Simulation summary

Within PET-MAD-S 1.6 (machine-learned potential), Cd4HgSeTe4 [P1] is found to have a mean atomic volume of 34 Å³ per atom. Sr2Pb4I11Br [Pm] was studied in PET-OMat-S (machine-learned potential) (remark: doubtful: it includes the strain energy of another functional's geometry), where its energy relative to the composition-weighted average of SrPb2Br6 and SrPb2I6 in their R-3m forms equals -7.775 meV/atom. Within HSEsol, CsVO3(010) [No. 57] (slab thickness = 18.2 Å) is found to have an E_vac − E_VBM of 7.0 eV. Within r²SCAN, a substitutional iridium impurity at the cobalt site in V6RuCo [No. 200] (substitution level 1/4) is found to have an electronic density of states near the Fermi level (within about 0.4 eV) of 0.806 states/eV per atom. Within r2SCAN+D3(BJ), ordered Sn0.6Ge0.4Se2 [No. 12] is found to have a ΔHf of -0.3 eV/atom. Within HSE, a neutral W vacancy (site 1 of 2) in TaW4N5 [P-6m2] (40-atom cell, from the pure elements) (remark: doubtful: it includes the strain energy of another functional's geometry) is found to have a defect formation energy of -2.4 eV. A substitutional germanium impurity at the aluminum site in Sr4Al6O12S [No. 217] (substitution level 1/12) was studied in r²SCAN, where its substitution energy equals 6.0 eV. Within MS0, a substitutional platinum impurity at the nickel site in CuAl2-type Ta2Ni [No. 140] (substitution level 1/8) is found to have an electronic density of states near the Fermi level (within about 0.4 eV) of 0.858 states/eV per atom. Within HSE12s, SrPdIn4 [Cmcm] is found to have a theoretical E_gap of 0.0 eV. A two-dimensional crystal of SbAsO3 [No. 14] (2-layer stack) was studied in HISS, where its theoretical lowest direct band-gap energy E_dir equals 5.532 eV. A neutral vacancy on the cobalt sublattice in RuCo2PtAl4 [No. 166] (32-atom host supercell, chemical potentials taken from the elemental phases) was studied in MACE-MPA-0 (machine-learned potential), where its defect formation energy equals 0.8 eV. Zr8Cu(001) [No. 139] (slab thickness = 6.3 Å) was studied in HSE (remark: doubtful: it includes the strain energy of another functional's geometry), where its surface energy equals 1.5 J/m^2. Within HSE, a substitutional tin impurity at the arsenic site (site 3 of 4) in Ga4Al3As4Sb3 [No. 1] (substitution level 1/8) is found to have a theoretical widest DOS gap near the Fermi level EF of 0.817 eV and a theoretical gap between the highest occupied and lowest unoccupied levels of 0.000 eV. Tl2MnGeCl6 [R-3] was studied in DFT-LDA (remark: not the ground state; doubtful), where its average electron effective mass equals 0.78 mₑ. Within rVV10, a sheet of Sb2SeTe2 [P-1] (1 layer) is found to have an E_vac − E_CBM of 4.7 eV. Within MS1, Pb2CdS3(001) [No. 63] (slab thickness = 5.8 Å) is found to have an E_vac − E_CBM of 3.0 eV.